Calculated properties

## reduced-density amorphous InGaZnO4 (ρ = 5.53 g cm⁻³), In atom (bonded to 5 O; 3.26 Å from the defect) at an O vacancy holding one H (charge +1; as H on metal; the missing O was bonded to 2 In and 1 Ga; nearest metals In at 2.0 Å, In at 2.2 Å, Ga at 2.9 Å, Ga at 3.1 Å and Zn at 3.2 Å)
r²SCAN results
remark: not checked against measurements; a learned potential made the glass; without the cell's charged background, about 0.2 eV higher per unit of positive charge; with the core hole its sign may differ
initial-state In 1s core-level shift (CLS) from the mean In binding energy in the defect-free film: 0.02 eV
initial-state In 1s core-level binding energy shift relative to the same atom in the defect-free structure: -0.02 eV